Simulation summary

Crystal  Symmetry  Case  Functional  Remark  Result
BaLaAgO4 (barium lanthanum silver oxide)  I4mm, No. 107  -  DFT (r2SCAN)  without LO-TO splitting  ω_max(Γ) 651 1/cm
Fe-Ni compound FeNi7  Fm-3m, No. 225  on the lattice of FePd7  MACE-MPA-0 (machine-learned potential)  -  lowest zone-center optical phonon frequency (negative if imaginary) 38.79 1/cm
InP (indium phosphide)  P-6m2, No. 187  -  rMGGAC  -  DOS near E_F (about ±0.2 eV) 0.434 states/eV per atom; average v_F 8.225 10⁵ m/s
Sr2STe  R-3m, No. 166  on the lattice of Ca2STe  vdW-DF2  -  calculated E_g^dir 2.108 eV